Simulation summary

NbSi4C3Ge2 (P3m1) by optB86b-vdW -> DOS within ~0.2 eV of EF 0.317 states/eV per atom
HfTa2C3 (I4/mmm) by LDA (VWN) -> DOS within ~0.2 eV of EF 0.289 states/eV per atom
δ-AuSn (P63/mmc), +2% uniaxial strain along [1-100] by PW91 -> DOS within ~0.2 eV of EF 0.334 states/eV per atom, ⟨vF⟩ 11.21 10⁵ m/s
CSi7 (Cm), +0.75% biaxial strain in the (001) plane by PBEsol -> DOS within ~0.2 eV of EF 0.071 states/eV per atom, strain energy Es 1.254 meV/atom, avg. in-plane stress (+ = tension) 1.532 GPa
AgCo5Sn2 (Pm) by LDA -> DOS within ~0.2 eV of EF 1.301 states/eV per atom, spin polarisation of the electronic states near the Fermi level -55.37 %, largest atomic spin magnetic moment 0.969 Bohr magnetons
rutile VO2 (P42/mnm) by PBE -> DOS within ~0.2 eV of EF 0.514 states/eV per atom, spin polarisation of the electronic states near the Fermi level 96.47 %, largest atomic spin magnetic moment 0.839 Bohr magnetons
Nb2TiVSi4 (Pmm2), +1.2% uniaxial strain along [100] by r2SCAN -> DOS within ~0.2 eV of EF 0.453 states/eV per atom
ordered PtS0.5Se1.5 (P3m1), +1.2% uniaxial strain along [11-20] by r2SCAN (remark: doubtful) -> DOS within ~0.2 eV of EF 0.155 states/eV per atom